DFT results

ZnCdGa4O8 [F-43m] by HSE -> calculated minimum direct energy gap 3.751 eV
NbSrO3 [Imma] by GGA-PBEsol -> DOS at the Fermi level 0.269 states/eV per atom